Computed values

AM05 gives hexagonal CoNiPt<sub>2</sub> (space group P-6m2, hexagonal) (remark: doubtful: it includes the strain energy of another functional's geometry) a formation energy per atom of -0.01 eV/atom.
MACE-MPA-0 (machine-learned potential) gives rhombohedral TlAgMnSnCl<sub>6</sub> (space group R3, rhombohedral) a formation energy per atom of -1.02 eV/atom.
r2SCAN predicts that cubic MgMo<sub>5</sub>Se<sub>8</sub> (space group F-43m, cubic) has a formation energy per atom of -0.39 eV/atom.
BEEF-vdW predicts that trigonal ordered Cd<sub>0.625</sub>Hg<sub>0.375</sub>S (space group P3m1, trigonal) (P3m1 order with 38% unlike pairs) has a formation energy per atom of -0.45 eV/atom.
HSE06 gives AgCu2SbTe4 (space group I-42m) a formation energy per atom of -0.16 eV/atom.
PBEsol predicts that tetragonal ordered CdS<sub>0.5</sub>Te<sub>0.5</sub> (space group P4/mmm, tetragonal) has a formation energy per atom of -0.30 eV/atom.
r²SCAN+rVV10 gives tetragonal LuNiC<sub>2</sub> (space group P4/nmm, tetragonal) a formation energy per atom of -0.42 eV/atom.
MACE-MPA-0 (machine-learned potential) gives SrPtGe2 (space group R-3m) a formation energy per atom of -0.70 eV/atom.